Simulation summary

PBEsol (partly with r2SCAN force constants) + T-matrix and Boltzmann transport gives the As interstitial (As_i) in 3C-silicon carbide (F-43m) (charge state +5, free-carrier scattering neglected) (remark: the same calculation in r2SCAN missed its lab check on dopants that give free carriers; the defect's scattering is probably a little low; may not be converged in the phonon mesh; rough, as it's largely extrapolated to long waves) a κL at 300 K with 1 × 10²¹ defects/cm³ of 55.6 W/m-K.